Calculated properties

- VNb2TaO10 (Pm), at 4.5 gigapascals: r2SCAN distance from tantalum to the furthest atom in its first coordination sphere 2.159 Å, ΔV/V0 -7.328 %
- Al4TaTi (Amm2), (010) in-plane biaxial strain of +2%: PBE distance from tantalum to the furthest atom in its first coordination sphere 3.055 Å, ε⊥ (normal to the (010) plane) -1.480 %
- WTa (Cmme), (100) in-plane biaxial strain of -0.5%: r2SCAN distance from tantalum to the furthest atom in its first coordination sphere 3.292 Å, ε⊥ (normal to the (100) plane) 0.488 %
- TaBiPb2O6 (Amm2): PBEsol distance from tantalum to the furthest atom in its first coordination sphere 1.916 Å
- ZrTaW2Si8 (C222), -3% uniaxial strain along [100]: PBEsol distance from tantalum to the furthest atom in its first coordination sphere 3.229 Å, mean transverse normal strain 0.740 %
- MoTiTa2S8 (Pmm2): r²SCAN+D3(BJ) distance from tantalum to the furthest atom in its first coordination sphere 2.475 Å
- MoTa (Cmmm): PBE distance from tantalum to the furthest atom in its first coordination sphere 2.838 Å
- NbTaO5 (Pm), (001) in-plane biaxial strain of -1.2%: PBEsol distance from tantalum to the furthest atom in its first coordination sphere 2.168 Å, ε⊥ (normal to the (001) plane) 0.809 %